reaction Ni(CO)4* → Ni(CO)3* + CO* on the Al/Ni termination of NiAl(110) precovered by CH3 at 5.3 per nm², 0.94 nm² of surface per periodic cell by rev-vdW-DF2 → imaginary frequency of the transition state (magnitude, rigid slab) 26 cm⁻¹, Q_ads^TS (Bader, net) -1.13 e, ZPE correction to the forward barrier 0.00 eV
the reaction Ir(CH2CHCHCH2)(Cp)* → Ir(CH2CHCHCH2)* + (Cp)* on Ir(211) by rev-vdW-DF2 (remark: DFT didn't follow the whole path) → imaginary frequency of the transition state (magnitude, rigid slab) 104 cm⁻¹, ZPE correction to the forward barrier -0.02 eV